First-principles data

Crystal; Symmetry; System; Method; Remark; Result; experiment
Ga4AlBP6; P3m1, trigonal; -; DFT (LDA); -; theoretical Eg 0.68 eV; -
Pd4NiAgIn6; I4/mmm; -; SevenNet-0 (machine-learned potential); -; formation energy -0.34 eV per atom; -
CrSn2O6 (chromium tin oxide); P42/mnm, tetragonal; -2.4% uniaxial strain along [110]; v2-sregTM; -; "largest local magnetic moment (spin contribution) 1.944 Bohr magnetons; median photon energy of the optical transitions 4.939 eV"; -
MnFeGe; P63/mmc; at 9 GPa; OFR2; -; "near-Fermi-level density of states (DOS, window half-width ≈ 0.2 eV) 0.593 states/eV per atom; DOS spin polarization near EF -3.02 %; largest local magnetic moment (spin contribution) 2.374 Bohr magnetons"; -
niobium pentoxide; P-1, triclinic; -; DD-RSH-CAM; -; theoretical Eg 5.21 eV; Nb2O5 (phase not stated): band gap = 3.49 eV
Y5Ge3 (yttrium germanide); P63/mcm, hexagonal; -; DFT (r2SCAN); -; V/N 25.1 Å³/atom; -
WCo7; I4/mmm; -; DFT-PBEsol; -; "near-Fermi-level density of states (DOS, window half-width ≈ 0.2 eV) 1.104 states/eV per atom; DOS spin polarization near EF -45.67 %; largest local magnetic moment (spin contribution) 1.576 Bohr magnetons"; -
TiPdAu intermetallic; I4mm, tetragonal; -2% uniaxial strain along [110]; DFT-PBEsol; -; "near-Fermi-level density of states (DOS, window half-width ≈ 0.2 eV) 0.508 states/eV per atom; average Fermi velocity 3.699 10⁵ m/s; E_strain 5.641 meV per atom; uniaxial tensile stress (negative in compression) -5.384 GPa"; -
CrMnSb2O8; Cmmm, orthorhombic; +1.5% shear strain between [010] and [100]; DFT-PBEsol; -; magnetic moment per atom 0.56 μB per atom; -
NiAu2CuSn4 intermetallic; C2/m, monoclinic; -; hybrid DFT (HSE06); -; theoretical Eg 0.00 eV; -
NbAg3 intermetallic; P4/nmm, tetragonal; -; DFT (r2SCAN); -; near-Fermi-level density of states (DOS, window half-width ≈ 0.2 eV) 0.476 states/eV per atom; -
Pd10InHgSe2 (palladium indium mercury selenide); I4/mmm, tetragonal; +2% biaxial strain in the (001) plane, other dimensions held; PET-MAD-S 1.6 (machine-learned potential); -; "E_strain 10.81 meV per atom; mean in-plane stress (negative in compression) 5.008 GPa"; -
SrMg2Nb2O8; R3m; -; hybrid DFT (HSE06); -; "crystallographic density Dx 4.141 g/cm³; mean distance to the closest neighbouring atom 1.897 Å; a-axis lattice constant 5.948 Å; c-axis lattice parameter 17.67 Å; ⟨d⟩ from the Nb site to its 4 NNs 1.844 Å"; -
Ruddlesden-Popper Sr2HfO4; -; -; DFT-PBEsol; -; "Voigt–Reuss–Hill shear modulus 76.07 GPa; VRH Young's modulus 191.9 GPa; stiffness matrix element C11 285.0 GPa; stiffness matrix element C12 47.65 GPa; stiffness matrix element C13 72.99 GPa"; -
magnesium metastannate; P4mm, tetragonal; on the lattice of MgTiO3; DFT (LDA); -; theoretical min. direct gap 1.868 eV; -
Ti3TaCd2C2 (titanium tantalum cadmium carbide); P3m1, trigonal; on the lattice of Ti3TaIn2C2; DFT (r2SCAN); -; "near-Fermi-level density of states (DOS, window half-width ≈ 0.2 eV) 0.555 states/eV per atom; Voigt–Reuss–Hill shear modulus 81.96 GPa; VRH Young's modulus 204.6 GPa; stiffness matrix element C11 280.0 GPa; stiffness matrix element C12 69.13 GPa; stiffness matrix element C13 70.40 GPa"; -
Nb6C; P-31m; on the lattice of Zr6C; MACE-MPA-0 (machine-learned potential); -; "stiffness matrix element C11 -36.80 GPa; stiffness matrix element C12 145.9 GPa; stiffness matrix element C13 61.68 GPa; stiffness matrix element C33 100.8 GPa; stiffness matrix element C44 -6.33 GPa"; -
VCrB4; Pmma; -; PBEsol+DMFT; -; "largest long-lived d-shell local moment in the paramagnetic state 1.085 Bohr magnetons; max. instantaneous d moment 2.148 Bohr magnetons; quasiparticle mass enhancement 2.323"; -
CaPd2GeSi; P4/nmm; -; DFT (r2SCAN); -; "crystallographic density Dx 6.474 g/cm³; mean distance to the closest neighbouring atom 2.589 Å; a-axis lattice constant 4.285 Å; c-axis lattice parameter 9.883 Å; average Pd-site bond length (first coordination sphere) 2.486 Å"; -
Pt5CuP (platinum copper phosphide); P4/mmm, tetragonal; +1.5% biaxial strain in the (001) plane, other dimensions held; hybrid DFT (HSE06); -; theoretical Eg 0.00 eV; -
BeHg4S5; P3m1; -; PET-OMAD-S (machine-learned potential); -; "Voigt–Reuss–Hill shear modulus 14.36 GPa; VRH Young's modulus 39.92 GPa; stiffness matrix element C11 67.82 GPa; stiffness matrix element C12 49.34 GPa; stiffness matrix element C13 51.23 GPa; stiffness matrix element C33 124.7 GPa"; -
HfZrVS6 (hafnium zirconium vanadium sulfide); P3m1, trigonal; -; PET-OMat-S+D3(BJ) (machine-learned potential); -; formation energy -1.38 eV per atom; -
SrCuBr4 (strontium copper bromide); I4/mcm, tetragonal; -; SevenNet-0 (machine-learned potential); -; formation energy -1.29 eV per atom; -
MgY2Se4; Fmm2; -; DFT-PBEsol; doubtful: a label or description may not fit the structure that was computed; V/N 25.3 Å³/atom; -